Computed values

A complex of a carbon substitutional on oxygen and a strontium substitutional on hafnium in ferroelectric orthorhombic hafnium oxide (most favourable atomic arrangement for each defect charge) was studied in HSE06 hybrid DFT (remark: a charge isn't stable at this strain; not checked against measurements), where its change in defect formation energy at +1.5% volumetric strain under hydrostatic deformation, charge state 0 equals -290 meV, its formation enthalpy change of the defect in charge state 0 with +2% equibiaxial strain in the (001) plane equals -329 meV and its formation energy relative to the unstrained crystal at +1% strain under [100] uniaxial stress, defect charge 0 equals -40 meV.